r2SCAN ΔSCF on r2SCAN+rVV10 geometries run on OH-terminated α-cristobalite SiO2(101) bearing 4.9 single Si–OH groups per square nanometer, C atom (in C8H19MoN2O; bonded to N and 3 C; one of 2 alike) of the adsorbed product of the step O-Mo(NtBu)2(NMe2)* + H2O → O-Mo(NtBu)2(OH)* + HNMe2 (earlier: Mo(NtBu)2(NMe2)2 binds at O-H and loses NMe2 as HNMe2), areal coverage of 0.61 per square nanometer (remark: its lab check passed, but had no case like this; the product may have lower forms) finished: core-level C 1s binding energy (from the vacuum level of the adsorbate-free surface, calibrated to one measured line) = 291.41 eV